According to ωB97X-D3(BJ), the reactant complex of the gas-phase protolysis Ta(OH)2F3 + H2O → Ta(OH)3F2 + HF (singlet) has a ΔS with respect to the free reactants at 298 K and 1 bar of -138.8 J/(mol K) and a Hirshfeld partial charge summed over the first reactant's atoms of -0.24 e.
According to ωB97X-D3(BJ), the reactant complex of the gas-phase oxidative addition IrCl(CO)2 + CH4 → IrH(CH3)Cl(CO)2 (singlet) has a ΔS with respect to the free reactants at 298 K and 1 bar of -136.9 J/(mol K), a d(Ir–H) of the additional bond between the reactants of 2.09 angstrom, a Mayer bond order (MBO) of the additional Ir–H bond linking the reactants of 0.13 and a Hirshfeld partial charge summed over the first reactant's atoms of -0.16 e.